Computed values

AgCd2GaO4 in I-42m, #121, (100) facet, thickness t = 10.2 Å / LDA (remark: doubtful: it includes the strain energy of another functional's geometry) / surface energy γ: 1.28 J m-2